Simulation summary

Crystal & Symmetry & Theory & n-region electron density-of-states mass mde [m₀] & Calculated excess of the smallest direct bandgap over the fundamental bandgap [eV] \\
\hline
defect chalcopyrite ZnGa₂Se₄ & I-4 & HSE06 with spin-orbit coupling & 0.21 & 0.00 \\